Ga2N5Sc2Y [Imm2, No. 44] by DFT (LDA) => D_calc 5.874 g/cm^3, mean nearest-neighbour distance 2.153 angstrom, lattice parameter along the a axis 3.120 angstrom, length of lattice vector b 4.524 angstrom, c lattice constant 15.55 angstrom, average Ga-site bond length (6 nearest neighbors) 2.203 angstrom
Mo4Nb2NiW [P4/mmm, No. 123], (001) plane strained biaxially by +1% by DFT-PBE (remark: doubtful) => strain energy per atom 3.650 meV/atom
Cr4La2O11Sr2 [Cmmm, No. 65] by PBE+U => largest on-site spin moment 2.870 μ_B
C6Nb5Ta [P-6, No. 174] by DFT-r2SCAN => lattice parameter along the a axis 5.310 angstrom, c lattice constant 6.003 angstrom, D_calc 8.129 g/cm^3, mean nearest-neighbour distance 2.166 angstrom, distance from niobium to the closest atom in its first coordination shell 2.146 angstrom, longest Nb–neighbour distance in the first coordination sphere 2.218 angstrom
AuCuIn8 [C222, No. 21] by DFT-PBE (remark: doubtful) => near-Fermi-level density of states (DOS, window half-width ≈ 0.2 eV) 0.360 states/eV per atom
Li3S5SeV3 [Cm, No. 8] by DFT-PBE (remark: doubtful: it includes the strain energy of another functional's geometry) => enthalpy of formation -1.09 eV atom⁻¹
SnSb2Te4, sheet by DFT-PBE => mean in-plane stiffness (2D Young's modulus) 72.09 N/m
ordered Ge0.5Si2.5N4 [R-3m, No. 166] by PET-OMat-S (machine-learned potential) => enthalpy of formation -0.81 eV atom⁻¹
wurtzite CdTe [P63mc], +1% biaxial strain in the (0001) plane by DFT-PBE => electron effective mass m* 0.05 m_0 [experiment: unstrained CdTe (F-43m): electron mass = 0.106 m_e]
Co7Ta6 mu phase, applied [11-20]–[1-100] shear of +4.5% by DFT-PBEsol => near-Fermi-level density of states (DOS, window half-width ≈ 0.4 eV) 1.117 states/eV per atom, strain energy per atom 10.88 meV/atom, τ 5.878 GPa
O2Ti [Fm-3m, No. 225], lattice fixed to that of ZrO2 by DFT-PBEsol => mh* (harmonic average over directions) 0.556 m_0 [experiment: unstrained O2Ti (anatase, I41/amd): hole mass = 0.8 m_e]
ordered InGa0.5Al0.5O3 [R3, No. 146], (0001) plane strained biaxially by -0.8% by DFT-PBE => lattice parameter along the a axis 5.248 angstrom, c lattice constant 14.03 angstrom, D_calc 6.286 g/cm^3, mean nearest-neighbour distance 1.988 angstrom, distance from aluminum to the closest atom in its first coordination shell 1.939 angstrom, longest Al–neighbour distance in the first coordination sphere 1.980 angstrom
O4TiV [I-4m2, No. 119], (001) plane strained biaxially by +1.5% by DFT (LDA) => net magnetization 0.14 Bohr magnetons per atom
CdZnO2 [R-3m] by DFT-PBEsol => D_calc 7.750 g/cm^3, mean nearest-neighbour distance 2.200 angstrom, lattice parameter along the a axis 3.151 angstrom, c lattice constant 15.68 angstrom, smallest separation between any cadmium atom and another atom 2.329 angstrom
Ge2NiPt3Si2 [Pm, No. 6], (010) plane strained biaxially by +1.6% by DFT-PBE => V/N 15.6 Å^3/atom
PtSe2Te2V [Pm, No. 6] by PBE+D3(BJ) => net magnetization 0.17 Bohr magnetons per atom
Ga6N5P [Cm], +1% biaxial strain in the (001) plane by DFT-PBE => V/N 13.3 Å^3/atom
C3GeSi4 [P-4m2, No. 115] by DFT-r2SCAN => V/N 12.4 Å^3/atom
BP, two-dimensional structure by DFT-PBEsol => E_vac − E_CBM 4.30 eV
ordered ZrW0.5Mo0.5S4 [P3m1, No. 156], uniaxially strained by -0.75% along [1-100] by GFN1-xTB (tight binding) (remark: doubtful: it relaxed to a cell whose proportions differ from the given one's by over 8%) => theoretical Eg 0.11 eV
HfO5W [Cm, No. 8], (100) plane strained biaxially by +0.5% by DFT-PBEsol => longest W–neighbour distance in the first coordination sphere 2.146 angstrom, lattice strain perpendicular to the (100) planes -0.425 %
Ga8Se7S [P3m1], at 1 GPa by PET-OMAD-S+D3(BJ) (machine-learned potential) => V/N 22.0 Å^3/atom
CuLi2O2 [C2/c, No. 15] by DFT (LDA) => distance from copper to the closest atom in its first coordination shell 1.817 angstrom, longest Cu–neighbour distance in the first coordination sphere 1.817 angstrom
ordered Si0.5Sn0.5 [P63mc, No. 186], P63mc configuration 1 prior to optimization by DFT (LDA) (remark: doubtful: it includes the strain energy of another functional's geometry) => enthalpy of formation 0.15 eV atom⁻¹